Crystal  Case  Theory  Remark  Activation barrier from reactants adsorbed at infinite separation [eV]
reaction Ru(EtCp)(dmpd)* + O* → Ru(EtCp)* + CH3C(CH2)CHC(CH2)(CH3)O* on Ru(10-15)  dmpd: 2,4-dimethylpentadienyl  r2SCAN+rVV10//rev-vdW-DF2  the same calculation in rev-vdW-DF2 missed its lab check; the saddle is only one stage's, and another may be higher; a lower path, on which other bonds change too, may exist; the barrier may be far too high, as the path may not begin at the reactant's lowest pose; DFT didn't follow the whole path  3.58
the reaction MoO2Cl2* + H* → MoO2Cl* + HCl* on Mo(321) precovered with 10.8 H per nm²  1.11 nm² cell  r2SCAN+rVV10//rev-vdW-DF2  the same calculation in rev-vdW-DF2 missed its lab check on clean surfaces' barriers; a pose with a barely broken bond is lower; an adsorbed state may be short-lived; it may split as it lands; the layer rearranges into a higher form than its reference, and a lower one may exist; only an estimate, as no saddle converged  2.11